Simulation summary

Calculations on tetragonal CrPd$_6$Pt (P4/mmm) with DFT-r2SCAN yield a modulus of rigidity of 58.0 GPa, a modulus of elasticity in tension of 158 GPa, a Poisson's ratio (μ) of 0.36, a ρ of 12.4 g/cm3, a bulk modulus −V(∂P/∂V) of 187 GPa and an elastic anisotropy (universal index) of 1.3.
With DFT-r2SCAN, we obtain for triclinic Ag$_3$Au$_4$Sn$_2$ (P-1) a Drude plasma frequency of 6.04 eV, an rms Fermi velocity ⟨v_F²⟩^(1/2) of 10.7 ×10⁵ m/s, a product of resistivity and mean free path of 14.8 ×10⁻¹⁶ Ω m², a smallest intraband plasma frequency of 5.68 eV, a Drude plasma energy (maximum over directions) of 6.25 eV and a best-axis ρλ of 13.8 ×10⁻¹⁶ Ω m².